Computed values

crystal  symmetry  functional  lattice parameter a [Å]  lattice parameter c [Å]  mass density [g/cm³]  avg. NN distance r_NN [Å]  smallest interatomic separation [Å]
CaLa2O2  I4/mmm, #139  r2SCAN meta-GGA  4.131  18.32  3.717  2.728  2.377